Crystal; System; Functional; Remark; Energy required for removal at the least strongly held site found, any ligands being taken from the surface [eV]
Si(110) bearing one H per top Si atom, following adsorption of 4.8 HF per nm²; removal of one surface atom as SiF2(g), lateral cell area of 1.25 nm²; RPBE//r²SCAN+rVV10; "not checked against measurements; a rebuilt layer, which a real surface needn't reach; an upper bound"; 1.36